formula	space group	system	experimental value	method	result
LaMgB3O7	Cmme	(110) surface, ending in half a plane of BO over O, from the bulk band edges	-	hybrid DFT (HSE06)	IP 8.89 eV
Mn5Si3-type Ti₅Si₃	-	(0001) surface, terminated by 2 Ti, with Ti₃Si₃ beneath	Ti5Si3 (P63/mcm): work function = 3.71 eV	DFT (r2SCAN)	E_vac − E_F 2.85 eV